Relaxed structures from a DFT study of these cases:
- Ge on Ga's site with added H near the interface of Al2O3 on GaN(0001)
- Ge on Ga's site near the interface of Al2O3 on GaN(0001)

They can include metastable forms and reference structures, such as a clean host or a free molecule. Learned potentials proposed many of the starting structures, and made any amorphous part.

A periodic cell (Al52Ga74GeH5N75O79, charge +2), relaxed in r2SCAN:
286
Lattice="11.4785 0 0 -0.4415 11.47 0 -0.3313 -0.3754 23.6772" pbc="T T T"
N 7.857 5.493 0.039
N 0.791 10.083 0.038
N 8.738 2.455 0.111
N 2.524 4 0.084
N 10.95 4.782 0.127
N 6.962 8.549 0.149
N 6.537 0.171 0.23
N 0.336 1.687 0.189
N 4.748 6.257 0.164
N 1.681 7.053 0.244
N 3.903 9.36 0.188
N 10.038 7.827 0.29
N 9.15 10.886 0.283
Ga 5.158 1.482 0.662
Ga 2.158 2.19 0.693
Ga 7.352 3.734 0.664
Ga 4.312 4.463 0.742
Ga 2.543 10.622 0.728
Ga 8.298 0.731 0.841
Ga 10.472 3.005 0.76
Ga 1.221 5.236 0.794
Ga 9.57 5.998 0.793
Ga 6.553 6.746 0.76
Ga 3.479 7.563 0.796
Ga 0.338 8.345 0.81
Ga 5.671 9.825 0.809
Ga 10.96 11.336 0.779
Ga 8.681 9.081 0.875
N 5.184 1.436 2.669
N 2.112 2.194 2.68
N 10.504 2.964 2.723
N 7.396 3.722 2.677
N 4.307 4.482 2.715
N 1.227 5.254 2.746
N 6.529 6.782 2.729
N 3.434 7.548 2.743
N 2.538 10.611 2.712
N 10.946 11.376 2.732
N 8.286 0.689 2.778
N 9.61 6.006 2.752
N 0.348 8.312 2.754
N 8.723 9.086 2.807
N 5.654 9.853 2.754
Ga 3.434 0.93 3.32
Ga 0.353 1.692 3.346
Ga 5.642 3.211 3.32
Ga 2.55 3.971 3.348
Ga 7.837 5.493 3.345
Ga 4.764 6.264 3.34
Ga 3.881 9.336 3.323
Ga 0.775 10.096 3.342
Ga 6.508 0.182 3.352
Ga 8.728 2.481 3.358
Ga 10.939 4.742 3.373
Ga 1.672 7.035 3.372
Ga 10.051 7.791 3.368
Ga 6.956 8.561 3.388
Ga 9.174 10.88 3.381
N 6.519 0.179 5.318
N 3.422 0.901 5.321
N 0.358 1.678 5.332
N 8.748 2.463 5.327
N 5.644 3.214 5.297
N 2.543 3.97 5.325
N 10.942 4.736 5.34
N 7.846 5.511 5.307
N 4.76 6.279 5.307
N 1.661 7.035 5.34
N 10.053 7.794 5.336
N 6.964 8.583 5.342
N 3.885 9.322 5.293
N 0.752 10.078 5.301
N 9.185 10.875 5.349
Ga 2.53 10.554 5.796
Ga 8.291 0.681 5.948
Ga 5.19 1.441 5.926
Ga 7.415 3.733 5.933
Ga 4.321 4.494 5.913
Ga 6.531 6.789 5.936
Ga 3.435 7.545 5.931
Ga 0.328 8.3 5.937
Ga 5.64 9.867 5.934
Ga 10.948 11.371 5.948
Ga 2.116 2.191 5.955
Ga 10.513 2.953 5.972
Ga 1.22 5.25 5.966
Ga 9.606 6.008 5.95
Ga 8.739 9.082 5.957
H 2.709 -0.008 7.823
N 2.374 10.448 7.834
N 8.311 0.671 7.912
N 5.228 1.486 7.894
N 10.548 2.928 7.946
N 7.455 3.753 7.892
N 4.32 4.521 7.87
N 1.205 5.281 7.949
N 9.616 6.014 7.909
N 6.541 6.822 7.888
N 3.417 7.59 7.891
N 0.322 8.329 7.948
N 8.758 9.089 7.917
N 5.617 9.906 7.893
N 2.12 2.203 7.951
N -0.471 11.326 7.966
Ga 8.757 2.453 8.549
Ga 5.7 3.304 8.504
Ga 2.564 4.048 8.543
Ga 4.774 6.315 8.486
Ga 6.967 8.621 8.511
Ga 3.899 9.347 8.544
Ga 6.538 0.207 8.569
Ga 10.901 4.741 8.588
Ga 7.85 5.543 8.558
Ga 1.687 7.052 8.584
Ga 10.017 7.766 8.596
Ge 0.695 10.013 8.618
Ga 9.169 10.867 8.583
Ga 0.366 1.673 8.666
Ga 3.599 1.372 8.795
N 5.637 3.265 10.429
N 4.777 6.336 10.405
N 6.979 8.682 10.439
N 6.499 0.259 10.508
N 8.748 2.458 10.484
N 2.603 3.987 10.503
N 7.814 5.548 10.517
N 10.061 7.759 10.538
N 3.846 9.395 10.461
N 0.793 10.026 10.498
N 9.222 10.887 10.517
N 3.425 0.969 10.604
N 0.358 1.639 10.643
N 10.876 4.751 10.556
N 1.694 7.043 10.553
Ga 1.22 5.227 11.021
Ga 7.405 3.736 11.062
Ga 4.386 4.574 11.083
Ga 6.508 6.882 11.078
Ga 3.489 7.597 11.095
Ga 8.76 9.114 11.106
Ga 5.635 9.935 11.082
Ga 8.294 0.678 11.191
Ga 5.219 1.539 11.239
Ga 10.474 2.942 11.168
Ga 2.553 10.622 11.198
Ga 2.113 2.251 11.266
Ga 9.529 6.023 11.297
Ga 0.32 8.212 11.272
Ga -0.531 11.289 11.31
H 8.33 0.591 12.72
O 1.105 5.043 12.841
O 6.578 7.417 12.828
O 7.317 3.374 12.873
O 4.779 4.796 12.914
O 3.874 7.528 12.884
O 9.073 8.963 12.919
O 5.3 10.03 12.878
O 4.808 1.95 12.97
O 1.836 2.478 13.073
O 10.396 3.016 13.086
O 9.029 6.137 13.136
O -0.228 10.683 13.052
O 2.536 10.84 13.052
O 0.229 7.852 13.151
Al 8.132 7.681 13.679
Al 5.607 3.332 13.772
Al 0.499 3.619 13.827
Al 5.286 8.416 13.822
Al 8.721 2.917 13.903
Al 4.031 6.087 13.921
Al 0.846 6.388 13.958
Al 4.13 10.938 13.966
Al 10.56 9.193 14.091
Al 1.125 11.137 14.303
Al 2.84 2.408 14.562
O 8.656 1.338 14.742
O -0.28 5.226 14.829
O 2.436 6.205 14.762
Al 9.341 5.748 14.928
O 6.96 8.647 14.852
O 5.551 0.483 15.022
O 4.124 3.611 14.995
O 4.229 9.447 14.974
O 5.085 6.888 15.052
O 9.656 7.638 15.093
O 3.071 0.715 15.17
O 0.414 0.787 15.16
O 6.666 2.992 15.229
O 8.982 4.031 15.191
O 0.698 9.62 15.217
O 9.438 10.257 15.203
Al 10.139 0.511 15.378
O 1.363 3.145 15.38
Al 7.037 1.186 15.605
O 7.526 5.96 15.635
Al 7.958 9.659 15.949
Al 6.501 7.336 16.131
Al 7.463 4.24 16.298
Al 4.526 0.845 16.515
Al 2.424 6.506 16.514
Al 0.617 1.983 16.649
Al -0.159 5.082 16.647
O 7.272 11.119 16.571
Al 4.343 3.975 16.731
Al 4.067 9.173 16.669
O 10.325 1.454 16.843
O 2.587 8.23 16.84
O 9.725 5.839 16.948
O 0.737 6.533 16.867
Al 0.969 9.096 16.887
Al 9.617 7.623 17.035
O 7.966 8.281 17.075
O 6.156 1.459 17.218
O 3.805 2.369 17.256
O 5.324 8.065 17.349
O 5.92 4.542 17.364
O 3.219 5.219 17.412
O 10.756 8.924 17.43
O -0.01 3.567 17.512
O 3.98 10.766 17.467
O 8.504 3.834 17.774
Al 9.56 2.473 18.037
Al 7.151 0.385 18.097
O 1.52 1.393 18.108
O 1.55 9.858 18.468
Al 9.053 5.372 18.702
O 8.496 1.208 18.774
Al 3.28 2.319 18.949
O 9.691 7.229 18.995
Al 5.067 7.684 19.065
Al 10.269 9.325 19.116
Al 1.532 -0.019 19.206
Al 5.884 4.643 19.199
O 2.128 3.68 19.347
O 5.906 10.806 19.258
O -0.631 11.035 19.309
Al 0.306 3.485 19.395
O 10.702 4.973 19.446
Al 2.92 5.324 19.378
O 4.639 6.017 19.423
O 1.664 6.648 19.447
O 3.743 8.821 19.428
O 8.678 10.134 19.361
Al 4.093 10.662 19.37
O 10.57 2.207 19.506
O 3.389 0.609 19.603
Al 1.938 8.452 19.648
Al 9.864 0.515 19.689
O 4.795 3.272 19.654
O 7.527 5.213 19.705
Al -0.202 6.677 19.82
O 6.496 8.099 19.936
Al 7.109 9.693 19.868
O 0.107 8.512 20.077
O 1.577 -0.28 21.14
O 6.724 2.082 21.344
O 0.532 3.632 21.316
O 3.034 5.14 21.303
O 3.976 10.626 21.331
O 9.324 0.634 21.42
Al 5.231 2.935 21.537
O 5.798 4.764 21.525
O 2.033 8.647 21.472
O 3.403 2.288 21.561
O 8.957 3.858 21.581
Al 7.596 5.128 21.641
O 10.779 6.322 21.561
O 7.235 9.759 21.64
Al 3.161 0.46 21.672
O 8.014 6.917 21.727
O 4.826 7.641 21.745
O 10.022 9.263 21.746
Al 0.47 9.591 21.759
Al 8.341 2.133 21.894
Al 2.231 3.644 21.866
Al 10.601 4.522 21.918
Al 6.627 8.068 21.881
Al 4.474 5.894 21.973
Al 3.66 9.002 22.003
Al 9.62 7.526 22.138
Al 8.759 10.478 22.138
H -0.015 1.295 22.844
H 6.242 -0.229 22.885
H 1.346 6.697 22.9
N 3.09 0.508 23.656
N 5.259 2.86 23.654

A periodic cell (Al52Ga74GeH5N75O79, charge +2), relaxed in r2SCAN:
286
Lattice="11.4785 0 0 -0.4415 11.47 0 -0.3313 -0.3754 23.6772" pbc="T T T"
N 7.86 5.497 0.044
N 0.794 10.086 0.042
N 8.741 2.458 0.116
N 2.527 4.008 0.07
N 10.95 4.785 0.126
N 6.544 0.17 0.231
N 0.338 1.688 0.195
N 4.75 6.267 0.172
N 6.964 8.555 0.157
N 3.907 9.363 0.186
N 1.684 7.065 0.251
N 10.042 7.832 0.302
N 9.156 10.891 0.289
Ga 5.166 1.484 0.652
Ga 2.162 2.197 0.683
Ga 7.355 3.738 0.667
Ga 4.317 4.468 0.731
Ga 2.547 10.623 0.727
Ga 8.302 0.733 0.847
Ga 10.475 3.009 0.762
Ga 1.223 5.245 0.782
Ga 9.574 6.002 0.799
Ga 6.558 6.75 0.766
Ga 3.482 7.573 0.809
Ga 0.341 8.355 0.826
Ga 5.669 9.828 0.818
Ga 10.967 11.337 0.788
Ga 8.684 9.086 0.883
N 5.197 1.442 2.654
N 2.12 2.205 2.674
N 10.506 2.971 2.726
N 7.403 3.728 2.68
N 4.32 4.494 2.701
N 1.224 5.27 2.734
N 6.537 6.789 2.733
N 2.541 10.616 2.703
N 10.955 11.376 2.744
N 8.293 0.692 2.784
N 9.616 6.013 2.76
N 3.437 7.563 2.756
N 0.353 8.33 2.772
N 8.726 9.092 2.817
N 5.649 9.856 2.764
Ga 3.45 0.927 3.295
Ga 0.358 1.698 3.334
Ga 5.646 3.216 3.314
Ga 2.56 3.997 3.314
Ga 4.769 6.277 3.339
Ga 6.512 0.185 3.354
Ga 8.729 2.485 3.362
Ga 10.945 4.748 3.376
Ga 7.842 5.498 3.352
Ga 1.674 7.045 3.379
Ga 10.058 7.799 3.379
Ga 6.956 8.568 3.393
Ga 3.872 9.355 3.356
Ga 0.797 10.111 3.376
Ga 9.181 10.884 3.388
N 6.525 0.179 5.317
N 3.452 0.909 5.273
N 0.376 1.69 5.329
N 8.75 2.463 5.337
N 5.647 3.221 5.29
N 2.559 4.015 5.28
N 7.852 5.514 5.316
N 4.766 6.3 5.303
N 1.66 7.045 5.346
N 10.065 7.799 5.35
N 6.965 8.59 5.346
N 3.861 9.356 5.327
N 0.78 10.104 5.343
N 10.947 4.734 5.351
N 9.194 10.88 5.36
Ga 2.175 2.218 5.815
Ga 5.2 1.445 5.929
Ga 7.409 3.736 5.938
Ga 4.334 4.513 5.901
Ga 6.535 6.796 5.939
Ga 3.435 7.562 5.937
Ga 5.633 9.868 5.945
Ga 2.538 10.62 5.932
Ga -0.081 -0.085 5.953
Ga 8.288 0.677 5.952
Ga 10.516 2.948 5.961
Ga 1.227 5.26 5.968
Ga 9.612 6.011 5.96
Ga 0.342 8.319 5.954
Ga 8.74 9.081 5.956
N 2.21 2.307 7.816
H 1.202 2.463 7.783
N 8.284 0.657 7.921
N 5.13 1.444 7.889
N 7.406 3.736 7.899
N 4.345 4.541 7.853
N 9.619 6 7.921
N 6.546 6.814 7.89
N 3.416 7.575 7.895
N 8.743 9.056 7.916
N 5.604 9.886 7.901
N 2.444 10.614 7.938
N 10.532 2.904 7.963
N 1.208 5.267 7.955
N 0.347 8.364 7.961
N -0.51 11.292 7.98
Ga 5.623 3.235 8.501
Ga 4.783 6.317 8.49
Ga 6.947 8.607 8.518
Ga 3.858 9.347 8.542
Ga 6.482 0.201 8.559
Ga 3.398 0.925 8.589
Ga 8.685 2.451 8.552
Ga 2.631 4.08 8.551
Ga 10.907 4.737 8.607
Ga 7.837 5.527 8.564
Ga 1.685 7.051 8.585
Ga 10.034 7.766 8.601
Ge 0.776 10.059 8.625
Ga 9.107 10.807 8.592
Ga -0.021 1.499 8.865
N 5.613 3.253 10.424
N 4.768 6.325 10.411
N 6.964 8.672 10.447
N 6.461 0.257 10.501
N 3.362 0.931 10.518
N 8.729 2.447 10.486
N 2.591 3.98 10.492
N 7.802 5.534 10.524
N 10.051 7.75 10.542
N 3.831 9.381 10.47
N 0.776 10.021 10.517
N 9.195 10.876 10.528
N 10.865 4.739 10.571
N 1.687 7.031 10.556
N 0.293 1.612 10.716
Ga 1.215 5.216 11.024
Ga 7.372 3.722 11.056
Ga 4.375 4.563 11.084
Ga 6.496 6.871 11.087
Ga 3.482 7.591 11.098
Ga 8.74 9.095 11.119
Ga 5.612 9.93 11.08
Ga 8.248 0.669 11.197
Ga 5.125 1.527 11.171
Ga 2.114 2.226 11.208
Ga 10.427 2.961 11.225
Ga 2.537 10.613 11.211
Ga 9.515 6.018 11.304
Ga 0.314 8.2 11.272
Ga -0.561 11.233 11.366
H 8.304 0.577 12.724
O 1.101 5.026 12.842
O 6.575 7.403 12.839
O 4.734 1.946 12.938
O 7.301 3.345 12.863
O 4.78 4.784 12.915
O 3.882 7.529 12.887
O 9.067 8.95 12.929
O 5.297 10.034 12.88
O 1.824 2.45 13.019
O 10.38 3.015 13.119
O 9.031 6.127 13.147
O 0.222 7.829 13.149
O -0.241 10.654 13.093
O 2.524 10.809 13.064
Al 8.127 7.667 13.69
Al 5.597 3.299 13.758
Al 0.515 3.595 13.823
Al 5.287 8.426 13.824
Al 8.689 2.913 13.931
Al 4.051 6.087 13.911
Al 0.856 6.375 13.957
Al 4.121 10.945 13.971
Al 10.555 9.165 14.116
Al 1.131 11.087 14.336
Al 2.876 2.36 14.477
O 8.667 1.322 14.748
O 2.454 6.185 14.746
O -0.259 5.224 14.849
Al 9.358 5.744 14.94
O 6.96 8.644 14.855
O 5.56 0.499 15.007
O 4.141 3.561 14.987
O 4.245 9.456 14.981
O 5.081 6.885 15.066
O 9.647 7.636 15.102
O 0.443 0.748 15.198
O 3.097 0.682 15.153
O 6.693 2.981 15.206
O 8.976 4.039 15.199
O 0.695 9.556 15.226
O 9.44 10.258 15.22
O 1.408 3.104 15.333
Al 10.162 0.514 15.39
Al 7.048 1.175 15.604
O 7.532 5.968 15.654
Al 7.957 9.658 15.949
Al 6.499 7.34 16.139
Al 7.454 4.243 16.292
Al 4.533 0.851 16.511
Al 2.467 6.521 16.486
Al 0.654 2.012 16.644
O 7.26 11.109 16.574
Al 4.322 3.957 16.719
Al -0.116 5.15 16.663
Al 4.091 9.191 16.676
O 10.341 1.536 16.812
O 0.752 6.658 16.795
O 2.641 8.226 16.844
Al 0.957 8.968 16.883
O 9.749 5.847 16.958
Al 9.594 7.626 17.053
O 7.954 8.287 17.084
O 6.167 1.467 17.212
O 3.805 2.357 17.269
O 5.905 4.527 17.349
O 3.194 5.205 17.398
O 5.338 8.076 17.36
O 10.733 8.92 17.439
O 0.112 3.635 17.5
O 3.999 10.778 17.476
O 8.5 3.845 17.773
Al 9.52 2.464 18.034
Al 7.138 0.376 18.095
O 1.525 1.402 18.121
O 1.537 9.82 18.454
Al 9.054 5.372 18.71
O 8.496 1.188 18.763
Al 3.287 2.311 18.964
O 9.676 7.218 19.008
Al 5.071 7.685 19.071
Al 10.277 9.339 19.119
Al 1.544 -0.038 19.183
Al 5.881 4.638 19.184
O 5.912 10.803 19.27
O -0.626 11.048 19.299
Al 0.318 3.491 19.376
O 2.147 3.677 19.38
O 10.703 4.973 19.446
Al 2.918 5.329 19.378
O 4.637 6.013 19.401
O 1.649 6.644 19.429
O 3.745 8.82 19.439
O 8.687 10.137 19.376
Al 4.101 10.657 19.381
O 10.562 2.225 19.474
O 3.391 0.595 19.604
Al 9.872 0.523 19.69
O 4.809 3.264 19.658
O 7.52 5.211 19.703
Al 1.936 8.448 19.651
Al -0.216 6.679 19.835
O 6.5 8.099 19.944
Al 7.118 9.691 19.876
O 0.099 8.509 20.086
O 1.581 -0.294 21.134
O 6.73 2.079 21.344
O 0.527 3.627 21.31
O 3.034 5.156 21.303
O 3.979 10.623 21.337
O 9.335 0.643 21.421
Al 5.238 2.936 21.537
O 5.796 4.769 21.533
O 2.033 8.635 21.474
O 3.407 2.286 21.553
O 8.954 3.86 21.58
Al 7.593 5.132 21.642
O 10.776 6.32 21.57
O 7.24 9.762 21.647
Al 3.16 0.456 21.669
O 8.016 6.918 21.733
O 4.831 7.64 21.746
Al 2.232 3.646 21.844
O 10.025 9.265 21.757
Al 0.472 9.587 21.765
Al 8.344 2.136 21.9
Al 10.6 4.519 21.916
Al 6.63 8.071 21.889
Al 4.475 5.897 21.985
Al 3.661 8.999 22.003
Al 9.62 7.529 22.15
Al 8.765 10.484 22.142
H -0.019 1.293 22.85
H 6.254 -0.239 22.887
H 1.352 6.722 22.907
N 5.265 2.864 23.648
N 3.093 0.511 23.652

A periodic cell (Al52Ga74GeH5N75O79, charge +1, net moment 1 μB), relaxed in r2SCAN:
286
Lattice="11.4785 0 0 -0.4415 11.47 0 -0.3313 -0.3754 23.6772" pbc="T T T"
N 7.854 5.506 0.039
N 0.787 10.096 0.039
N 8.728 2.468 0.099
N 2.518 4.015 0.076
N 10.946 4.799 0.119
N 6.524 0.178 0.224
N 0.327 1.698 0.186
N 4.74 6.272 0.17
N 6.952 8.56 0.15
N 3.895 9.371 0.194
N 1.676 7.072 0.257
N 10.041 7.841 0.291
N 9.145 10.897 0.284
Ga 5.147 1.492 0.667
Ga 2.153 2.204 0.687
Ga 10.461 3.023 0.75
Ga 7.344 3.748 0.666
Ga 4.304 4.475 0.747
Ga 2.536 10.634 0.743
Ga 8.283 0.745 0.829
Ga 1.216 5.251 0.795
Ga 9.567 6.015 0.798
Ga 6.547 6.756 0.769
Ga 3.474 7.579 0.819
Ga 0.335 8.367 0.835
Ga 5.66 9.834 0.823
Ga 10.958 11.346 0.789
Ga 8.675 9.086 0.873
N 5.166 1.451 2.663
N 2.109 2.214 2.66
N 10.482 2.997 2.7
N 7.382 3.742 2.671
N 4.298 4.499 2.713
N 1.22 5.276 2.743
N 6.521 6.795 2.732
N 2.526 10.629 2.718
N 10.938 11.391 2.739
N 8.261 0.712 2.756
N 9.603 6.033 2.753
N 3.429 7.57 2.761
N 0.348 8.345 2.778
N 8.711 9.092 2.797
N 5.636 9.862 2.764
Ga 3.417 0.944 3.338
Ga 0.342 1.734 3.312
Ga 5.629 3.223 3.326
Ga 9.141 10.895 3.349
Ga 6.488 0.196 3.355
Ga 8.713 2.498 3.353
Ga 2.541 3.986 3.351
Ga 10.931 4.767 3.374
Ga 7.832 5.509 3.353
Ga 4.756 6.278 3.353
Ga 1.667 7.053 3.392
Ga 10.051 7.816 3.386
Ga 6.946 8.574 3.397
Ga 3.859 9.363 3.37
Ga 0.779 10.128 3.399
N 6.487 0.188 5.308
N 3.399 0.929 5.315
N 0.333 1.756 5.26
N 8.726 2.482 5.316
N 5.631 3.223 5.293
N 2.534 3.988 5.317
N 10.934 4.778 5.331
N 7.847 5.526 5.311
N 4.757 6.29 5.313
N 6.959 8.591 5.345
N 3.851 9.358 5.335
N 9.12 10.892 5.289
N 1.66 7.055 5.353
N 10.067 7.829 5.351
N 0.744 10.142 5.377
Ga 11.307 -0.004 5.844
Ga 8.249 0.701 5.943
Ga 5.163 1.45 5.946
Ga 7.394 3.748 5.943
Ga 4.309 4.499 5.92
Ga 6.529 6.798 5.944
Ga 5.63 9.875 5.948
Ga 2.083 2.207 5.957
Ga 10.487 3 5.962
Ga 1.218 5.261 5.978
Ga 9.605 6.043 5.963
Ga 3.436 7.56 5.952
Ga 0.347 8.336 5.979
Ga 8.738 9.11 5.955
Ga 2.526 10.623 5.968
N 11.057 0.248 7.745
N 8.201 0.71 7.9
N 5.127 1.439 7.899
N 2.074 2.171 7.929
N 10.473 3.044 7.927
N 7.397 3.754 7.896
N 4.311 4.496 7.869
N 9.613 6.065 7.919
N 6.556 6.814 7.892
N 3.455 7.543 7.909
N 8.793 9.114 7.915
N 5.665 9.875 7.901
N 1.224 5.223 7.956
N 0.425 8.257 7.984
N 2.578 10.549 7.967
H -0.165 11.017 8.085
Ga 8.715 2.472 8.531
Ga 5.629 3.222 8.502
Ga 2.582 3.947 8.543
Ga 4.8 6.269 8.493
Ga 7.008 8.606 8.512
Ga 6.467 0.21 8.565
Ga 3.399 0.921 8.609
Ga 0.298 1.799 8.62
Ga 10.894 4.793 8.592
Ga 7.852 5.531 8.557
Ga 1.748 6.956 8.604
Ga 10.07 7.807 8.61
Ga 3.96 9.297 8.564
Ga 9.066 10.924 8.565
Ge 1.009 9.862 8.766
N 5.644 3.235 10.427
N 4.809 6.296 10.414
N 7.027 8.65 10.444
N 6.498 0.235 10.513
N 8.75 2.439 10.472
N 2.619 3.94 10.505
N 7.835 5.519 10.52
N 3.903 9.34 10.496
N 9.248 10.872 10.5
N 3.408 0.893 10.555
N 0.356 1.618 10.605
N 10.891 4.733 10.566
N 1.734 6.981 10.58
N 10.103 7.74 10.556
N 0.904 9.921 10.644
Ga 1.245 5.17 11.028
Ga 7.402 3.706 11.05
Ga 4.395 4.535 11.076
Ga 6.537 6.852 11.079
Ga 3.526 7.552 11.111
Ga 8.803 9.1 11.101
Ga 5.682 9.902 11.081
Ga 8.297 0.662 11.179
Ga 5.162 1.512 11.183
Ga 2.134 2.187 11.217
Ga 10.477 2.915 11.152
Ga 9.546 6.001 11.294
Ga 0.365 8.144 11.321
Ga 2.635 10.587 11.271
Ga -0.485 11.253 11.281
H 8.352 0.572 12.708
O 6.612 7.38 12.835
O 4.784 1.946 12.944
O 7.322 3.351 12.869
O 4.793 4.773 12.911
O 1.119 5.003 12.855
O 3.904 7.492 12.906
O 9.104 8.957 12.924
O 5.364 9.979 12.888
O 1.832 2.423 13.047
O 10.395 2.988 13.079
O 9.052 6.121 13.142
O -0.204 10.688 13.06
O 2.597 10.82 13.124
O 0.247 7.82 13.197
Al 5.611 3.307 13.749
Al 8.167 7.669 13.677
Al 0.507 3.568 13.805
Al 5.324 8.359 13.823
Al 8.726 2.897 13.893
Al 4.049 6.045 13.934
Al 0.857 6.344 13.974
Al 4.206 10.865 13.961
Al 10.587 9.198 14.091
Al 1.148 11.149 14.321
Al 2.852 2.399 14.528
O 8.648 1.322 14.744
O -0.283 5.205 14.837
O 2.452 6.18 14.772
Al 9.349 5.725 14.93
O 6.983 8.614 14.856
O 5.531 0.478 15.015
O 4.122 3.607 14.992
O 4.285 9.403 14.989
O 5.108 6.842 15.067
O 9.657 7.622 15.103
O 3.033 0.747 15.234
O 0.408 0.785 15.159
O 6.655 2.977 15.225
O 8.978 4.008 15.189
O 0.711 9.628 15.23
O 9.447 10.247 15.211
Al 10.139 0.505 15.373
O 1.37 3.137 15.36
Al 7.024 1.174 15.597
O 7.543 5.94 15.657
Al 7.967 9.641 15.948
Al 6.517 7.314 16.141
Al 7.461 4.22 16.295
Al 4.496 0.846 16.509
Al 2.434 6.501 16.515
Al 0.63 1.976 16.636
Al -0.147 5.072 16.645
O 7.256 11.094 16.56
Al 4.341 3.969 16.728
Al 4.083 9.161 16.68
O 10.326 1.455 16.836
O 2.597 8.225 16.842
O 0.746 6.527 16.861
Al 0.978 9.093 16.89
O 9.739 5.824 16.96
Al 9.626 7.61 17.03
O 7.976 8.271 17.086
O 6.148 1.444 17.209
O 3.813 2.374 17.28
O 5.92 4.53 17.366
O 3.222 5.215 17.42
O 5.336 8.05 17.358
O 10.766 8.91 17.433
O 0.009 3.562 17.512
O 3.98 10.759 17.465
O 8.502 3.824 17.777
Al 9.554 2.461 18.031
Al 7.143 0.369 18.083
O 1.512 1.391 18.112
O 1.553 9.856 18.472
Al 9.057 5.363 18.701
O 8.492 1.19 18.759
Al 3.295 2.325 18.97
O 9.696 7.226 18.999
Al 5.069 7.68 19.073
Al 10.268 9.314 19.115
Al 1.529 -0.02 19.204
Al 5.887 4.643 19.197
O 5.903 10.799 19.257
O -0.634 11.028 19.306
Al 0.306 3.475 19.39
O 2.13 3.679 19.358
Al 2.922 5.324 19.379
O 4.642 6.015 19.424
O 1.665 6.648 19.447
O 3.743 8.818 19.423
O 8.677 10.127 19.357
Al 4.089 10.658 19.368
O 10.561 2.202 19.502
O 10.704 4.966 19.45
O 3.392 0.608 19.603
Al 9.859 0.507 19.683
O 4.8 3.278 19.668
O 7.528 5.217 19.704
Al 1.938 8.451 19.652
Al -0.201 6.674 19.82
O 6.496 8.098 19.944
Al 7.11 9.691 19.871
O 0.108 8.51 20.08
O 1.575 -0.277 21.137
O 6.72 2.089 21.337
O 0.526 3.628 21.314
O 3.034 5.146 21.304
O 3.972 10.625 21.33
O 9.317 0.637 21.413
Al 5.23 2.946 21.55
O 5.798 4.778 21.534
O 2.032 8.651 21.474
O 3.397 2.292 21.553
O 8.954 3.865 21.576
Al 7.594 5.139 21.647
O 10.78 6.327 21.559
O 7.235 9.765 21.64
Al 3.158 0.463 21.673
O 8.017 6.927 21.729
O 4.821 7.648 21.745
O 10.021 9.271 21.744
Al 0.468 9.597 21.764
Al 8.337 2.141 21.887
Al 2.227 3.65 21.862
Al 10.599 4.528 21.913
Al 6.624 8.074 21.888
Al 4.47 5.902 21.983
Al 3.656 9.008 22.015
Al 9.624 7.534 22.142
Al 8.758 10.485 22.142
H -0.025 1.298 22.841
H 6.219 -0.23 22.88
H 1.342 6.727 22.914
N 3.083 0.515 23.65
N 5.251 2.872 23.649
